Crystal; Symmetry; System; Theory; Remark; Result
the reaction Ru(cod)* + O* → Ru* + cyclo[CH(O)CH2CH2CHCHCH2CH2CH]* on Ru(0001); -; cod: 1,5-cyclooctadiene; optB88-vdW//rev-vdW-DF2; this method puts whole depositions too far uphill; surface reaction energy ΔE, each adsorbate in its own cell 1.04 eV
electron-impact ion-pair formation from gas-phase ScCl3(AsH3) producing ScCl3⁻ and AsH3⁺; -; -; ωB97M-V//ωB97X-D3(BJ); not checked against measurements; thermochemical reaction threshold ΔE(0 K) 8.56 eV
monoclinic ZrO2; P21/c; N on O's site, in its lowest form at each charge; HSE; "the supercell may bias an open shell's anisotropy; not checked against measurements"; "lowest diagonal component of the elastic dipole tensor in its principal axes, for charge state +4 and a Fermi level at the valence band edge (positive if it swells the crystal) 2.5 eV; middle principal elastic dipole moment at charge +4, Fermi level at VBM (sign convention: positive expands the crystal) 10.8 eV; P1 in the +4 charge state for EF = Ev (elastic dipole principal values ordered P1 ≥ P2 ≥ P3, positive for dilatation of the crystal) 19.6 eV"
amorphous InGaZnO4 of low density (4.75 g/cm³); -; "O atom (bonded to 1 In, 1 Ga and 2 Zn; 3.11 Å from the defect) at an O vacancy (charge 0; the missing O was bonded to 3 In; nearest metals In at 1.7 Å, In at 1.9 Å, In at 2.0 Å, Zn at 3.1 Å and Zn at 3.4 Å)"; HSE06 on r2SCAN geometries; "such values missed their lab check; a learned potential made the glass"; ¹⁷O quadrupole coupling C_Q (eQV_zz/h) 3.76 MHz